Simulation summary

| compound | space group | theory | result |
|---|---|---|---|
| HgCrNpO6 | C2/c | DFT (r2SCAN) | electron effective mass along b 1.6 m0; electron effective mass at 29° from the a axis 2.3 m0; effective electron mass m*_e (∥ [101]) 12 m0 |
| BaSrOSe | Pca2₁, No. 29 | r2SCAN+rVV10 | electron effective mass along b 0.30 m0; a-axis electron effective mass 0.44 m0; electron mass parallel to the c-axis 0.51 m0 |
| CsCdPdF6 | Imma | DFT (r2SCAN) | electron mass parallel to the c-axis 1.3 m0; a-axis electron effective mass 2.9 m0 |
| CsKPaCl₆ | P-31c, No. 163 | r2SCAN+rVV10 | electron mass parallel to the c-axis 45 m0 |
| PbVOF₅ | Pbcm, No. 57 | DFT (r2SCAN) | electron mass parallel to the c-axis 49 m0 |
| Ag₂Zn₂Mo₃O₁₂ | P1, No. 1 | DFT (r2SCAN) | effective electron mass at 2° to the [101] direction 2.3 m0; effective electron mass at 28° to the [10−1] direction 6.1 m0; effective electron mass at 19° to the b* axis 20 m0 |
| CaFe₅O₇ | Cmcm, No. 63 | r2SCAN+U | a-axis electron effective mass 17 m0; electron effective mass along b 22 m0 |
| Ca2GeS4 | P21 | DFT (r2SCAN) | electron effective mass along b 0.67 m0; effective mass m_n* for electrons 6° away from the c axis 0.85 m0; effective mass of conduction electrons along a direction inclined 6° to the reciprocal lattice vector a* 2.4 m0 |